DFT results

At the DFT-r2SCAN level, CsVBr₆ in F4̄3m shows a calculated minimum direct energy gap of 0.570 eV.
According to N12-SX, SrAu₂F₁₂ in P4̄m2 has a calculated minimum direct energy gap of 4.146 eV.